DFT results

r2SCAN meta-GGA run on Ga5CuMg4 in I4 finished: modulus of elasticity in shear = 20.3 GPa, Young's modulus E = 54.0 GPa, Poisson's ratio σ = 0.33, volumetric mass density = 4.42 g/cc, hydrostatic bulk modulus = 54.0 GPa, A^U = 1.1
r2SCAN meta-GGA run on Nb10Ba9O30 in P-1 finished: modulus of elasticity in shear = 104 GPa, Young's modulus E = 263 GPa, Poisson's ratio σ = 0.27, volumetric mass density = 6.46 g/cc, hydrostatic bulk modulus = 188 GPa, A^U = 0.13
r²SCAN+rVV10 run on C12H14N4O4Zn in C2/c finished: modulus of elasticity in shear = 3.9 GPa, Young's modulus E = 10.8 GPa, Poisson's ratio σ = 0.40, volumetric mass density = 1.67 g/cc, hydrostatic bulk modulus = 16.5 GPa, A^U = 1.2
r2SCAN meta-GGA run on Mn3Si4 in I4/mmm finished: modulus of elasticity in shear = 87.7 GPa, Young's modulus E = 234 GPa, Poisson's ratio σ = 0.33, volumetric mass density = 6.06 g/cc, hydrostatic bulk modulus = 232 GPa, A^U = 0.96
r2SCAN meta-GGA run on Ru5HfSc4 in P4/mmm finished: modulus of elasticity in shear = 68.5 GPa, Young's modulus E = 180 GPa, Poisson's ratio σ = 0.32, volumetric mass density = 8.75 g/cc, hydrostatic bulk modulus = 162 GPa, A^U = 0.52
r2SCAN meta-GGA run on Zn7AgCa2 in P-4m2 finished: modulus of elasticity in shear = 16.5 GPa, Young's modulus E = 45.3 GPa, Poisson's ratio σ = 0.38, volumetric mass density = 5.67 g/cc, hydrostatic bulk modulus = 59.5 GPa, A^U = 2.1
r2SCAN meta-GGA run on Ti4ON3 in Pm-3m finished: modulus of elasticity in shear = 177 GPa, Young's modulus E = 440 GPa, Poisson's ratio σ = 0.24, volumetric mass density = 5.44 g/cc, hydrostatic bulk modulus = 284 GPa, A^U = 0.34
r²SCAN+U run on MnHfF6 in R-3 finished: modulus of elasticity in shear = 16.3 GPa, Young's modulus E = 28.7 GPa, Poisson's ratio σ = -0.12, volumetric mass density = 4.45 g/cc, hydrostatic bulk modulus = 4.6 GPa, A^U = 6.1; vs lab value: MnHfF6 (Fm-3m): density = 4.25 g/cm³ (X-ray density, X-ray powder diffraction)
r²SCAN+U run on tavorite-type LiCoSO4F finished: modulus of elasticity in shear = 31.3 GPa, Young's modulus E = 81.2 GPa, Poisson's ratio σ = 0.30, volumetric mass density = 3.39 g/cc, hydrostatic bulk modulus = 64.0 GPa, A^U = 0.82
r2SCAN meta-GGA run on Sc3Mg13 in Amm2 finished: modulus of elasticity in shear = 19.8 GPa, Young's modulus E = 51.6 GPa, Poisson's ratio σ = 0.30, volumetric mass density = 2.05 g/cc, hydrostatic bulk modulus = 43.5 GPa, A^U = 6.8
r²SCAN+rVV10 run on In4CdP4Se in R3m finished: modulus of elasticity in shear = 29.0 GPa, Young's modulus E = 76.0 GPa, Poisson's ratio σ = 0.31, volumetric mass density = 4.94 g/cc, hydrostatic bulk modulus = 67.0 GPa, A^U = 0.80
r²SCAN+rVV10 run on Ta3WSe8 in Cm finished: modulus of elasticity in shear = 31.4 GPa, Young's modulus E = 77.7 GPa, Poisson's ratio σ = 0.24, volumetric mass density = 8.63 g/cc, hydrostatic bulk modulus = 37.8 GPa, A^U = 4.6; vs lab value: W0.25Ta0.75Se2 (alloy, CdCl2 type, R-3m): density = 8.79 g/cm³ (powder, X-ray density)
r2SCAN meta-GGA run on SrGa2Sb2O7 in R32 finished: modulus of elasticity in shear = 16.8 GPa, Young's modulus E = 46.0 GPa, Poisson's ratio σ = 0.37, volumetric mass density = 4.77 g/cc, hydrostatic bulk modulus = 55.3 GPa, A^U = 3.2
r2SCAN meta-GGA run on InGd3O6 in Cmc21 finished: modulus of elasticity in shear = 57.4 GPa, Young's modulus E = 151 GPa, Poisson's ratio σ = 0.31, volumetric mass density = 7.87 g/cc, hydrostatic bulk modulus = 134 GPa, A^U = 0.56
r2SCAN meta-GGA run on Al2Cu4La3 in C2/m finished: modulus of elasticity in shear = 24.9 GPa, Young's modulus E = 66.6 GPa, Poisson's ratio σ = 0.34, volumetric mass density = 6.27 g/cc, hydrostatic bulk modulus = 68.5 GPa, A^U = 0.73
r2SCAN meta-GGA run on Zn3Rh2Ni2 in C2/m finished: modulus of elasticity in shear = 55.1 GPa, Young's modulus E = 150 GPa, Poisson's ratio σ = 0.36, volumetric mass density = 9.82 g/cc, hydrostatic bulk modulus = 185 GPa, A^U = 3.4
r²SCAN+rVV10 run on Y2BiS in R-3m finished: modulus of elasticity in shear = 47.0 GPa, Young's modulus E = 117 GPa, Poisson's ratio σ = 0.24, volumetric mass density = 6.76 g/cc, hydrostatic bulk modulus = 76.2 GPa, A^U = 1.0
r2SCAN meta-GGA run on SrB2C2 in I4/mcm finished: modulus of elasticity in shear = 98.4 GPa, Young's modulus E = 237 GPa, Poisson's ratio σ = 0.21, volumetric mass density = 3.73 g/cc, hydrostatic bulk modulus = 114 GPa, A^U = 1.8
r2SCAN meta-GGA run on PtNi2Ti in Cmcm finished: modulus of elasticity in shear = 94.2 GPa, Young's modulus E = 248 GPa, Poisson's ratio σ = 0.32, volumetric mass density = 11.8 g/cc, hydrostatic bulk modulus = 227 GPa, A^U = 0.35
r2SCAN meta-GGA run on BaNiPtAl5 in Imm2 finished: modulus of elasticity in shear = 54.1 GPa, Young's modulus E = 131 GPa, Poisson's ratio σ = 0.21, volumetric mass density = 5.69 g/cc, hydrostatic bulk modulus = 72.3 GPa, A^U = 0.35
r²SCAN+rVV10 run on La4CBiSb in Cmcm finished: modulus of elasticity in shear = 22.9 GPa, Young's modulus E = 60.6 GPa, Poisson's ratio σ = 0.32, volumetric mass density = 6.90 g/cc, hydrostatic bulk modulus = 56.6 GPa, A^U = 0.99
r2SCAN meta-GGA run on Ba2NiSi3 in Fmmm finished: modulus of elasticity in shear = 37.2 GPa, Young's modulus E = 92.9 GPa, Poisson's ratio σ = 0.25, volumetric mass density = 4.68 g/cc, hydrostatic bulk modulus = 60.8 GPa, A^U = 0.20
r2SCAN meta-GGA run on Ta2Sr3O8 in C2/c finished: modulus of elasticity in shear = 39.2 GPa, Young's modulus E = 103 GPa, Poisson's ratio σ = 0.32, volumetric mass density = 6.29 g/cc, hydrostatic bulk modulus = 91.7 GPa, A^U = 0.75
r2SCAN meta-GGA run on PtScGe in Pnma finished: modulus of elasticity in shear = 53.2 GPa, Young's modulus E = 143 GPa, Poisson's ratio σ = 0.34, volumetric mass density = 9.97 g/cc, hydrostatic bulk modulus = 144 GPa, A^U = 0.74
r2SCAN meta-GGA run on ZrInCuSe3 in P21/m finished: modulus of elasticity in shear = 20.9 GPa, Young's modulus E = 52.7 GPa, Poisson's ratio σ = 0.26, volumetric mass density = 5.72 g/cc, hydrostatic bulk modulus = 34.5 GPa, A^U = 0.89
r2SCAN meta-GGA run on VUSe3 in Pnma finished: modulus of elasticity in shear = 36.5 GPa, Young's modulus E = 94.1 GPa, Poisson's ratio σ = 0.29, volumetric mass density = 7.72 g/cc, hydrostatic bulk modulus = 71.8 GPa, A^U = 0.72
r²SCAN+U run on K3V3O8 in P-3m1 finished: modulus of elasticity in shear = 36.1 GPa, Young's modulus E = 90.3 GPa, Poisson's ratio σ = 0.25, volumetric mass density = 3.25 g/cc, hydrostatic bulk modulus = 58.3 GPa, A^U = 1.4
r2SCAN meta-GGA run on keithconnite (Pd20Te7) finished: modulus of elasticity in shear = 23.1 GPa, Young's modulus E = 65.2 GPa, Poisson's ratio σ = 0.41, volumetric mass density = 10.8 g/cc, hydrostatic bulk modulus = 124 GPa, A^U = 0.23
r2SCAN meta-GGA run on FeTaTi3 in C2/m finished: modulus of elasticity in shear = 53.4 GPa, Young's modulus E = 141 GPa, Poisson's ratio σ = 0.32, volumetric mass density = 8.04 g/cc, hydrostatic bulk modulus = 134 GPa, A^U = 0.50
r2SCAN meta-GGA run on Al8Mg3Ba3 in Immm finished: modulus of elasticity in shear = 34.9 GPa, Young's modulus E = 82.7 GPa, Poisson's ratio σ = 0.18, volumetric mass density = 3.27 g/cc, hydrostatic bulk modulus = 43.4 GPa, A^U = 0.45
r²SCAN+U run on SrV2O(PO4)2 in Pnma finished: modulus of elasticity in shear = 45.2 GPa, Young's modulus E = 118 GPa, Poisson's ratio σ = 0.30, volumetric mass density = 3.73 g/cc, hydrostatic bulk modulus = 91.8 GPa, A^U = 1.4
r2SCAN meta-GGA run on YRu4B4 in I41/acd finished: modulus of elasticity in shear = 116 GPa, Young's modulus E = 302 GPa, Poisson's ratio σ = 0.30, volumetric mass density = 8.57 g/cc, hydrostatic bulk modulus = 257 GPa, A^U = 0.07